Computed values

Formula	Symmetry	Case	Theory	Result
MgTa2C	No. 194	-	r2SCAN	e-ph resistivity at 300 K (I ∥ ab) 35.56 uOhm cm; c-axis ρe-ph at 300 K 28.18 uOhm cm; e-ph coupling constant 0.186; electron mean free path at 300 K 11.78 nm
TaPt8	No. 139	-	rev-vdW-DF2	electronic DOS in a window of about ±0.2 eV centered on the Fermi energy 0.873 states/eV per atom
Zr4GaGeC2	No. 187	-	PET-OMAD-S (machine-learned potential)	formation enthalpy -0.86 eV/atom
Pd2CuSn4	No. 166	under biaxial strain of +1.6% in the (10-10) plane	HSE12	volume 21.0 Å³ per atom